Simulation summary

Crystal; Method; Metal–substrate distance [Å]
palladium (001)/quartz-structured germanium dioxide (0001) stack; r²SCAN+rVV10; 2.66
cobalt aluminide (110)/diamond-structured carbon (111) stack; r²SCAN+rVV10; 1.88
Cu3Au (111)/Al-ended Ti2AlN (0001) stack; r²SCAN+rVV10; 2.08
Cr(110) on ThO2(110) (fluorite structure); r²SCAN+rVV10; 1.91
platinum (001)/potassium chloride (110) stack; r²SCAN+rVV10; 2.53
silver (111)/yttrium fluoride (001) stack; r²SCAN+rVV10; 2.38
thallium (0001)/cuprous oxide (111) stack; r²SCAN+rVV10; 1.95
silver (111)/barium fluoride (110) stack; r²SCAN+rVV10; 2.92